DFT results

Crystal & Symmetry & Method & Result \\
\hline
ordered Ga0.2Al0.8As & Imm2 & r2SCAN & density 4.01 g/cm³; formation energy with respect to competing phases 2 meV/atom; cohesive energy E_c 3.75 eV/atom \\
CI2Y2 & R-3m & HSE06+D3 & formation enthalpy -1.2 eV/atom \\